Computed values

According to r²SCAN, ScMnAsO(102) (space group P4/nmm, no. 129) (top layer MnO, then As) has a μ_loc (topmost Mn atoms) of 4.00 Bohr magnetons.
At the r²SCAN level, BiNiTeO6(0001) (space group P-31c, no. 163) (top layer a half layer of Bi, then 3 O) shows a μ_loc (topmost Ni atoms) of 0.88 Bohr magnetons.
According to r²SCAN, the (10-11) surface of PuGa2 (space group P6/mmm) (ending in Ga over Pu) has a μ_loc (topmost Pu atoms) of 5.14 Bohr magnetons.
According to r²SCAN, the (121) surface plane of TlNiO3 (thallium nickelate) (space group Pnma, no. 62) (top layer O, then 3 O) has a μ_loc (topmost Ni atoms) of 0.85 Bohr magnetons.
At the r2SCAN+rVV10 level, BaSrMnSe3(100) (space group Pnma, no. 62) (top layer Ba, then Se) shows a μ_loc (topmost Mn atoms) of 4.17 Bohr magnetons.
According to r²SCAN, CuTi(PO4)2(010) (space group P21/m, no. 11) (top layer O, then O and CuTiP2O4) has a μ_loc (topmost Cu atoms) of 0.71 Bohr magnetons.
According to r2SCAN+rVV10, MnF5(110) (space group Pnma, no. 62) (top layer 2 F, then 3 F) (remark: The electron affinity lies outside the usual range, so it may be wrong) has a μ_loc (topmost Mn atoms) of 1.66 Bohr magnetons.
According to r²SCAN, the (10-11) surface plane of Mn2S3 (dimanganese trisulfide) (space group R-3, no. 148) (top layer a half layer of S, then a half layer of Mn, a half layer of S and S) has a μ_loc (topmost Mn atoms) of 3.47 Bohr magnetons.
At the r²SCAN level, BiRu2O6(10-11) (space group P-31m, no. 162) (top layer O, then O and Ru) shows a μ_loc (topmost Ru atoms) of 0.39 Bohr magnetons.
According to r²SCAN, orthorhombic MoRuP(100) (top layer P, then Ru) has a μ_loc (topmost Mo atoms) of 0.00 Bohr magnetons.
According to r2SCAN+U, the (112) surface of MnCrO4 (space group Cmcm) (ending in O over O) has a μ_loc (topmost Cr atoms) of 0.14 Bohr magnetons and a μ_loc (topmost Mn atoms) of 3.97 Bohr magnetons.
According to r2SCAN+rVV10, the (101) surface of RbGdTe4 (space group P4/nbm) (ending in Te over Te) has a μ_loc (topmost Gd atoms) of 7.06 Bohr magnetons.
At the r²SCAN level, the (100) surface plane of CuGeO3 (copper metagermanate) (space group P21/c, no. 14) (top layer a half layer of O, then a half layer of Ge, a half layer of O and O) shows a μ_loc (topmost Cu atoms) of 0.65 Bohr magnetons.
According to r²SCAN, SrRuO4(112) (space group I41/a, no. 88) (top layer O, then O) has a μ_loc (topmost Ru atoms) of 0.76 Bohr magnetons.
At the r²SCAN level, the (001) surface of B19 TiAu (space group Pmma) (ending in Au over Ti) shows a μ_loc (topmost Ti atoms) of 1.43 Bohr magnetons.
According to r²SCAN, Gd2Cu2In(201) (space group P4/mbm, no. 127) (top layer Cu, then Gd) has a μ_loc (topmost Gd atoms) of 7.21 Bohr magnetons.